Na2CdSiSe4 in I-42m, neutral Cu interstitial (Cu_i), supercell size: 32 atoms, reference: pure elements | r2SCAN meta-GGA | formation energy E_f 2.20 eV